We ran r2SCAN+rVV10 on CoBr2 in P-3m1, #164 and found that its total magnetic moment per atom is 1.00 Bohr magnetons per atom.
We ran DFT-PBEsol on VWO5 in Amm2 and found that its total magnetic moment per atom is 0.11 Bohr magnetons per atom.
We ran PBEsol+U on NiAlF5 in C2/m, #12 and found that its total magnetic moment per atom is 0.00 Bohr magnetons per atom.
When NiPS3 in C2/m, #12 (+0.5% biaxial strain in the (001) plane) is calculated with PBE+D3(BJ), the total magnetic moment per atom is 0.00 Bohr magnetons per atom.
When K3FeCo2F9 in P6_3/mmc, #194 is calculated with DFT-r2SCAN, the total magnetic moment per atom is 0.67 Bohr magnetons per atom.
When WV3Se2Te6 in P3m1, #156 is calculated with LAK, the total magnetic moment per atom is 0.26 Bohr magnetons per atom.
We ran SCAN on LiNbO3-type InFeO3 (remark: not the ground state) and found that its total magnetic moment per atom is 1.00 Bohr magnetons per atom.
When ErAs in Fm-3m, #225 is calculated with DFT-PBEsol, the total magnetic moment per atom is 1.38 Bohr magnetons per atom.